Computed values

When C2H6* → C2H5* + H* on Rh(211) is calculated with r2SCAN+rVV10//rev-vdW-DF2 (remark: the same calculation in rev-vdW-DF2 missed its lab check; the slab's lower magnetic state isn't used), the intrinsic activation energy of the surface step, from the adsorbed reactant is 0.46 eV and the apparent activation barrier, referenced to the gas-phase reactant is -0.09 eV.
When CH3CH* → CH2CH* + H* on Ru(10-15) is calculated with RPBE//rev-vdW-DF2, the intrinsic activation energy of the surface step, from the adsorbed reactant is 0.35 eV.
When MoO2Cl* → MoO2* + Cl* on Mo(321) is calculated with rev-vdW-DF2 (remark: this method missed its lab check), the intrinsic activation energy of the surface step, from the adsorbed reactant is 0.18 eV.